DFT results

one Pt atom on free-standing monolayer 1T-PtSe2 with one Pt vacancy was studied in rev-vdW-DF2 on r2SCAN+rVV10 geometries (remark: not checked against measurements; a trap on the path costs more to leave; from below, a trap on the path costs more to leave), where its barrier to pass through the sheet from where it lands (from above) equals 0.08 eV and its barrier to pass through the sheet from where it lands (from below) equals 2.28 eV.
gaseous Zn(NH2)2 (name: diamidozinc) was studied in ωB97X-D3(BJ), where its zero-point energy equals 1.350 eV, its lowest harmonic wavenumber equals 163 cm-1 and its highest harmonic wavenumber equals 3682 cm-1.